Calculated properties

[DFT (r2SCAN)] ZrNbN (P3m1) (remark: without LO-TO splitting): top optical phonon = 506 cm-1